Calculated properties

[DFT-LDA] ZrWC₂ (zirconium tungsten carbide) (space group P6̄m2), (112̄0) surface, slab thickness = 6.2 Å (remark: doubtful: it includes the strain energy of another functional's geometry): surface energy = 3.8 J/m2
[r²SCAN+rVV10] trigonal Te, (0001) surface, slab thickness = 6.0 Å (remark: doubtful: it includes the strain energy of another functional's geometry): surface energy = 0.4 J/m2